DFT results

ordered KTa₀.₇₅Nb₀.₂₅O₃ (space group No. 229), W at the Ta position, 1/6 substitution | r2SCAN | lattice constant a: 7.968 Å | average of the 6 shortest interatomic distances from the doping site: 1.943 Å | atomic volume change ΔΩ/Ω0: -0.577 %
In3Se2S2 (space group P-1) | r2SCAN | lattice constant a: 3.890 Å | lattice parameter b: 6.738 Å | unit-cell parameter c: 6.776 Å | mass density: 5.590 g/cc | nearest-neighbor distance averaged over all atoms: 2.688 Å | average bond length from Se to its 4 closest atoms: 2.764 Å
Pt₃VSe₆Te₂ (space group No. 164), Cr at the Pt position (next to 6 Te), 1/9 substitution | r²SCAN+rVV10 | lattice constant a: 3.709 Å | unit-cell parameter c: 22.81 Å | average of the 6 shortest interatomic distances from the doping site: 2.681 Å | atomic volume change ΔΩ/Ω0: 3.269 %
SnSi₂ (space group No. 6) | r2SCAN | lattice constant a: 7.135 Å | lattice parameter b: 4.108 Å | unit-cell parameter c: 10.05 Å